Computed values

When the (100) surface of Pt₂GeSi [Pmma] (4.9 Å slab) is calculated with rev-vdW-DF2, the density of states within about 0.2 eV of the Fermi energy is 0.170 states/eV per atom.
We ran DFT (PBEsol) on the (101) surface of CuAl2-type Fe₂B (6.4 Å slab) and found that its density of states within about 0.2 eV of the Fermi energy is 0.838 states/eV per atom, its spin polarization P close to the Fermi level is -35.27 % and its highest spin moment of any atom is 2.464 Bohr magnetons.